DFT results

* monoclinic V3S4 (trivanadium tetrasulfide) (C2/m, No. 12), (110) surface, 12.2 Å film: PET-OMat-S (machine-learned potential) (remark: not the ground state) surface energy per unit area 0.86 J/m2
* SrRh2O6 (P-31m): MACE-MPA-0 (machine-learned potential) G_Hill 31.20 GPa, polycrystalline Young's modulus (Hill) 82.98 GPa, C11 166.8 GPa, C12 79.22 GPa, C13 49.97 GPa, C33 89.95 GPa